InGaZnO4 in a low-density amorphous state at 4.75 g/cm³, O atom (bonded to 2 In and 1 Ga; 2.81 Å from the defect) at an O vacancy (charge +2; the missing O was bonded to 1 In and 2 Ga; nearest metals Ga at 1.9 Å, Ga at 2.0 Å, In at 2.4 Å, Ga at 3.3 Å and Ga at 3.5 Å) | r²SCAN (remark: not checked against measurements; a learned potential made the glass; without the cell's charged background, about 0.2 eV higher per unit of positive charge; with the core hole its sign may differ) | initial-state O 1s binding energy relative to the average for oxygen in the defect-free film: 0.35 eV | initial-state oxygen 1s core-electron binding energy minus that of the same atom without the defect: 0.49 eV
amorphous In-Ga-O with In:Ga = 3:1, O atom (bonded to 1 In and 2 Ga; 3.87 Å from the defect) at an O vacancy holding one H (charge -1; as H on metal; the missing O was bonded to 3 In and 1 Ga; nearest metals Ga at 1.3 Å, In at 1.7 Å, In at 2.6 Å, In at 2.6 Å and In at 3.7 Å) | r²SCAN (remark: not checked against measurements; a learned potential made the glass; metals trap two of the electrons, and in HSE06 such forms are almost never as stable as charge +1; without the cell's charged background, about 0.2 eV higher per unit of positive charge; with the core hole its sign may differ) | initial-state O 1s binding energy relative to the average for oxygen in the defect-free film: -0.18 eV | initial-state oxygen 1s core-electron binding energy minus that of the same atom without the defect: 0.02 eV
non-crystalline In–Ga–Zn oxide with [In]:[Ga]:[Zn] = 1:2:1, O atom (bonded to 2 In and 1 Ga; 2.96 Å from the defect) at an O vacancy holding one H (charge -1; as H on metal; the missing O was bonded to 1 In, 2 Ga and 1 Zn; nearest metals Ga at 1.8 Å, In at 2.0 Å, In at 2.2 Å, Zn at 2.5 Å and In at 3.2 Å) | r²SCAN (remark: not checked against measurements; a learned potential made the glass; the structure isn't a minimum in HSE06; metals trap two of the electrons, and in HSE06 such forms are almost never as stable as charge +1; without the cell's charged background, about 0.2 eV higher per unit of positive charge; with the core hole its sign may differ) | initial-state O 1s binding energy relative to the average for oxygen in the defect-free film: -0.21 eV | initial-state oxygen 1s core-electron binding energy minus that of the same atom without the defect: 0.18 eV
amorphous In-Ga-Zn oxide (In:Ga:Zn = 4:2:3), O atom (bonded to 2 In and 2 Zn; 3.49 Å from the defect) at interstitial H (charge +1; as a hydroxyl; nearest metals Zn at 2.5 Å, In at 2.6 Å, Ga at 2.6 Å, In at 3.3 Å and Ga at 3.4 Å) | r²SCAN (remark: not checked against measurements; a learned potential made the glass; includes a lasting rearrangement of the glass; without the cell's charged background, about 0.2 eV higher per unit of positive charge; with the core hole its sign may differ) | initial-state O 1s binding energy relative to the average for oxygen in the defect-free film: 0.09 eV | initial-state oxygen 1s core-electron binding energy minus that of the same atom without the defect: -0.06 eV